Calculated properties

Calculations on an O atom (neighbours In at 2.10 Å (which has 6 O), In at 2.24 Å (6 O), In at 2.31 Å (6 O), In at 2.31 Å (6 O)) in a-In2O3 (melt-quench model no. 5, without defects, 1 eV smearing, energy calibration from the experimental ZnO peak position) with r2SCAN with a full core hole (remark: such values missed their lab check; a learned potential made the glass) yield a leading-edge position of the O K-edge XAS at σ_abs = 0.25 Mb of 531.53 eV, a centroid energy of the O K-edge absorption spectrum between 528 and 548 eV of 538.03 eV, a location of the 1st of 2 maxima in the O K-edge absorption cross-section of 533.6 eV and an O K-edge photoabsorption peak location (no. 2 of 2) of 537.2 eV.
Calculations on the reaction O-H* + O-In(OH)2* → (O)2In(OH)* + H2O (condensation; following O-H* + InMe3 → O-InMe2* + CH4 and then O-InMe2* + H2O → O-InMe(OH)* + CH4 and then O-InMe(OH)* + H2O → O-In(OH)2* + CH4; the grafted In is bonded to one O and two OH of the surface) on hydroxylated α-Al2O3(0001) (15.3 bridging OH nm⁻²) (calculated in a cell of 1.37 square nanometers) with r2SCAN+rVV10 (remark: not checked against measurements) yield an activation energy of 0.75 eV, an activation barrier for the reverse reaction, starting from the adsorbed products of 0.11 eV and a maximum rise in energy from any state to a later one on the full reaction and desorption profile of 1.43 eV.
Calculations on hexafluorobutadiene adsorbed on a free monolayer of WS2 (coverage 0.72 per nm², intact) with r2SCAN+rVV10 yield a closest nonbonded contact between adsorbate C and surface S of 3.45 Å.
Calculations on the gas-phase conversion of SiH3N(CH3)2 to SiH3OCH2CH3 via protonolysis by CH3CH2OH with release of HN(CH3)2 with transition-state theory with Eckart tunneling on PBE0-D3(BJ)//ωB97X-D3(BJ) (remark: the same calculation in ωB97M-V missed its lab check on rates) yield a log₁₀[k_∞(100 °C)/(cm³ molec⁻¹ s⁻¹)] of -21.7, a log₁₀[k_∞(200 °C)/(cm³ molec⁻¹ s⁻¹)] of -20.4, a log₁₀[k_∞(300 °C)/(cm³ molec⁻¹ s⁻¹)] of -19.5 and a log₁₀[k_∞(400 °C)/(cm³ molec⁻¹ s⁻¹)] of -18.9.
Calculations on the band of the Hf-C stretch of CH3 bonded to Hf (mixed with the torsion of OH bonded to Si; one mode per cell) at the reacting site after the step O-H* + HfCp2Me2 → O-Hf(C5H5)2Me* + CH4 on Q³ α-cristobalite SiO2(101) surface (4.9 SiOH nm⁻²) (cell covering 1.6 square nanometres) with rev-vdW-DF2 (remark: the product may have lower forms) yield an avg. bond length (stretching bonds) of 2.274 Å.
With a mean-field microkinetic model on r2SCAN+rVV10//rev-vdW-DF2 (worse than guessing on published processes), we obtain for the AB-type thermal ALD process for Ir on Ir(100) (A = Ir(C2H4)2Cp, B = O2) (doses: 10 Pa for 2 s then 100 Pa for 10 s, with 5 s purges) (remark: this model missed its lab check; the model has no sink for the precursor's carbon, so any that stays limits growth) an ALD window start temperature (temperature scan 50 to 400 °C) of 100 °C.
With ωB97M-V/SMD//B3LYP-D4, we obtain for the breaking of the Ge-O bond by HF(aq) in germanium silicate modeled as the cluster GeF3-OSi(OH)3 (3 additional explicit waters, etchant concentration 1 mol/L, associative mechanism, alternative to the lowest-energy path located) (remark: this method missed its lab check; rough, as a constrained structure stands in for a saddle) a Gibbs energy of activation at 25 °C taken as the largest increase from the reactants or any preceding minimum of 50.2 kJ mol⁻¹.
With RPBE//rev-vdW-DF2, we obtain for the reaction Rh(C2H4)2(Cp)* → Rh(C2H4)2* + (Cp)* on Rh(111) precovered with 1.9 (Cp) per nm² (1.57 nm² of surface per periodic cell) (remark: only an estimate, as no saddle converged; the reactant is unbound in this method, so this means little) an activation energy from the adsorbed reactant of 0.78 eV.
Calculations on the aqueous Si–Ge oxidation reaction between H2O2 and the Si(GeH3)(SiH3)(OH)–GeH3 molecular cluster model of SiGe (stepwise oxidative pathway, 1 M etchant, 3 added explicit waters) with PBE0-D3(BJ)/SMD//B3LYP-D4 (remark: this method missed its lab check) yield a Gibbs free energy of the reactant complex relative to the separated reactants at 25 °C of 13.7 kJ mol⁻¹, a G(adduct intermediate) − G(separated reactants) at 25 °C of 73.5 kJ mol⁻¹, a G(TS2) − G(separated reactants), Ge–O forms, Si–Ge breaks, O–O breaks, 4 H transfers, 25 °C of 83.5 kJ mol⁻¹ and a free energy of the product complex with respect to the isolated reactants at 25 °C of -412.9 kJ mol⁻¹.
Calculations on palladium on the zinc site (Pd_Zn) in wurtzite zinc monoxide (charge +1, spin 3/2, about C3v symmetry, nucleus: Zn with 4 O at 1.95 to 2.02 Å, 3.24 Å from the atom with the most spin, mean of 3 alike) with PBEsol on HSE06 geometries yield a C_Q(⁶⁷Zn) of 12.2 MHz and a Voronoi spin population of the atom of 0.009 electrons.
With r²SCAN, we obtain for an O atom (bonded to 1 In and 3 Zn; 3.85 Å from the defect) at an O vacancy holding one H (charge -1; as H on metal; the missing O was bonded to 2 In and 2 Zn; nearest metals In at 1.9 Å, Zn at 2.1 Å, Zn at 2.1 Å, In at 2.2 Å and Zn at 3.5 Å) in amorphous In-Zn oxide (In:Zn = 1:2) (remark: not checked against measurements; a learned potential made the glass; it may ionize in a larger cell; metals trap two of the electrons, and in HSE06 such forms are almost never as stable as charge +1; without the cell's charged background, about 0.2 eV higher per unit of positive charge; with the core hole its sign may differ) an initial-state chemical shift of the O 1s binding energy from its mean in the defect-free film of 0.17 eV and a defect-induced initial-state shift in the O 1s binding energy of the same atom of 0.03 eV.
With r²SCAN, we obtain for an O atom (bonded to 2 In and 2 Zn; 3.11 Å from the defect) at interstitial H (charge -1; as a hydroxyl; nearest metals Zn at 2.4 Å, Zn at 2.4 Å, Zn at 2.5 Å, Zn at 2.8 Å and In at 2.9 Å) in a-InGaZnO (In:Ga:Zn = 1:1:2) (remark: such values missed their lab check; a learned potential made the glass; it may ionize in a larger cell; metals trap two of the electrons, and in HSE06 such forms are almost never as stable as charge +1; includes a lasting rearrangement of the glass) a ¹⁷O quadrupole coupling constant (C_Q) of 2.02 MHz and an electric field gradient asymmetry parameter of 0.19.
Calculations on scandium on the silicon site (Sc_Si) in β-trisilicon tetranitride (charge 0, spin 1/2, about Cs symmetry, nucleus: Sc with 4 N at 1.97 to 2.06 Å, part of the defect, 2.06 Å from the atom with the most spin) with PBEsol on HSE06 geometries (remark: transition-metal guests' couplings missed their lab check) yield a scandium-45 isotropic hyperfine constant of -12.3 MHz and an anisotropic hyperfine constant b of ⁴⁵Sc (A∥ = a + 2b) of 1.65 MHz.
With HSE06, we obtain for a V_N–H pair near the SiO2/GaN heterointerface on the polar faces (distance from interface 1 3.9 Å, within GaN, (0001) Ga-face in contact with SiO2) (remark: one site in one model; the passivant doesn't stay bonded at the defect; not checked against measurements) an E_bind(H) referenced to H interstitial 4.8 Å deep in GaN, E_F at valence-band maximum of GaN, positive for binding of -0.21 eV and a H binding energy, interstitial reference 4.8 Å into the GaN (positive = bound), E_F at the GaN midgap of 0.83 eV.
With DD-r2SCAN, we obtain for a sulfur–sulfur defect pair (S_O–S_O) in monoclinic gallia (lowest formation energy configuration for each q) (remark: the pair may not be bound; not checked against measurements) a lowest principal value of the force dipole tensor at defect charge q = 0 (positive when it dilates the crystal) of 20.7 eV, an intermediate eigenvalue of the elastic dipole tensor in charge state 0 (positive for lattice expansion) of 27.0 eV and a largest eigenvalue of the defect force-dipole tensor at charge 0 (positive when the defect expands the lattice) of 38.3 eV.
Calculations on nickel on the zinc site (Ni_Zn) in MgZn3Se4 [P-43m, cubic] (ordered phase of the alloy) with DD-RSH-CAM yield a distance between Ni and its nearest neighbor Se in the 0 charge state of 2.48 Å and an off-centre displacement of the Ni atom at charge 0 of 0.09 Å.
With RPBE on rescaled PBEsol geometries, we obtain for the solute Co on the (0001) surface of Ru (elemental ruthenium) [P6_3/mmc, hexagonal] (Co substituting for a mid-terrace surface Ru atom, one per 8.1 Å of step, close-packed A step (square microfacet), unreconstructed vicinal (01-19) surface, alternating A and B steps, mean terrace width 10.5 Å) a magnetic moment on the Co atom of 1.5 μ_B.
With PBEsol on HSE06 geometries, we obtain for Sr on Hf's site next to interstitial Cu in monoclinic HfO2 [P21/c] (charge +2, spin 1/2, about C1 symmetry, nucleus: Hf with 7 O at 2.02 to 2.29 Å, 3.93 Å from the atom with the most spin) (remark: the isotropic part lacks core polarization) a ¹⁷⁷Hf isotropic hyperfine parameter a_iso of 3.20 MHz and a ¹⁷⁷Hf dipolar HFC A_dip (A∥ = A_iso + 2A_dip) of 3.53 MHz.
Calculations on a short-circuited Ir(110)/HfO2(001)/Ir(110) capacitor with a polar Pca2_1 film (8 cation planes thick, fcc Ir strained to fit the film, abrupt single-domain model, polarization counted from cubic fluorite, polarized from bottom to top, with one O moved from the film's outermost layer into the electrode at the top interface, one per 79 Å², neutral cell, planes counted from the interface that the polarization points away from) with r2SCAN+rVV10 (remark: not checked against measurements; an electrode reconstructed; the defect may be spread over several sites) yield a LDOS at E_F (cation plane 7) of 0.0047 per eV per cation and a LDOS at E_F (cation plane 8) of 0.096 per eV per cation.
Calculations on wz-GaN:Li,Ta with 4.17% Li and 4.17% Ta as percentages of all cation sites (fully relaxed, single Ga44Li2Ta2N48 SQS) with HSE06 (remark: not checked against measurements) yield a static dielectric constant in the c-plane, strain-clamped of 9.73 and an ε_∥(0) for E ∥ c at fixed strain of 11.13.
With r2SCAN+rVV10, we obtain for the reaction Ni(PMe3)2* + 2 F* → Ni vacancy + NiF2(PMe3)2(g) at a top Ni atom (originally bonded to 5 F) on (110) surface of NiF2 (simulation cell with a 1.20 nm² cross-section parallel to the surface) (remark: not checked against measurements) an etch product desorption energy of 4.59 eV.
With HISS + one-dimensional multiphonon theory with HSE06 coupling, we obtain for Zn on Si's site in 3C-SiC [F-43m] (net spin 2 μB at charge 0 and 1 μB at charge -1) (remark: from an extrapolated curve; such values missed their lab check badly, and real capture can be far faster) a direct multiphonon electron capture cross-section at 300 K, charge state 0 of 1.2e-22 cm².
With RPBE//rev-vdW-DF2, we obtain for the reaction SiN(CH3)2* → N(CH3)2* + Si* on Ru/Si-terminated CsCl-type RuSi(110) precovered with 14.4 Si per nm² (0.97 nm² of surface per periodic cell) (remark: the surface itself rearranges) an activation energy from the adsorbed reactant of 0.82 eV and a coverage-induced shift of the transition-state energy from its clean-surface value, both relative to the gas phase of 0.14 eV.
Calculations on a Ge vacancy with added 3 H near the interface of pseudomorphic Si0.5Ge0.5 on Si(001) (d_int = 3.5 Å (in Si0.5Ge0.5, from interface #1)) with r²SCAN (remark: one site in one model; shallow levels aren't counted) yield a thermodynamically stable charge state for E_F at the Si0.5Ge0.5 valence band maximum of 0.00 e and a thermodynamically stable charge state at E_F = E_CBM in Si0.5Ge0.5 of -1 e.